Computed values

Calculations on the La_Al substitutional defect in an Mo(110)/amorphous Al<sub>2</sub>O<sub>3</sub>/Mo(110) metal-insulator-metal stack (8.5 Å from the electrode's outer plane at interface 1, in the amorphous Al2O3, at a site bonded to 4 O, 8.9×10¹³ per cm²) with LAK (remark: one site in one model; includes a wider rearrangement of the stack; not checked against measurements) yield a formation energy at the electrode's Fermi level (against double hcp La and fcc Al) of -1.57 eV.
Calculations on the La_Zr defect in an MIM stack of orthorhombic Hf<sub>0.5</sub>Zr<sub>0.5</sub>O<sub>2</sub> between TiN(111) electrodes with an excess of 5.6 O/nm² (2.9 Å from the electrode's outer plane at interface 2, at a site bonded to 6 O, 6.3×10¹³ per cm²) with PBEsol (remark: one site in one model; not checked against measurements) yield a formation energy at the electrode Fermi level, referenced to dhcp La and hcp Zr of -0.58 eV.
Calculations on oxygen vacancy in TiN(001)/a-Al<sub>2</sub>O<sub>3</sub>/TiN(001) stack (+5.2 O/nm²) (5.9 Å from the electrode's outer plane at interface 2, in the amorphous Al2O3, at a site bonded to 3 Al, 8.6×10¹³ per cm²) with r2SCAN (remark: one site in one model; includes a wider rearrangement of the stack; a lone defect's would differ; not checked against measurements) yield an E<sub>f</sub>(E<sub>F</sub>,electrode) relative to molecular O<sub>2</sub> of 5.36 eV, a gettering energy of this site's O into interior interstitial sites of the electrode (negative = favorable) of 6.86 eV and an energy cost of moving oxygen from this site into an existing nitrogen vacancy in the electrode (negative when favourable) of 0.50 eV.
With LAK, we obtain for the N_O substitutional defect in an Pt(111)/amorphous ZrO<sub>2</sub>/Pt(111) metal-insulator-metal stack (1.0 Å from the electrode's outer plane at interface 1, at a site bonded to 1 Pt + 3 Zr, 9.9×10¹³ per cm²) (remark: one site in one model; the defect moves or rebonds away from this site; includes a wider rearrangement of the stack; run without spin; not checked against measurements) an E<sub>f</sub>(E<sub>F</sub>,electrode) relative to molecular N<sub>2</sub> and molecular O<sub>2</sub> of 2.75 eV.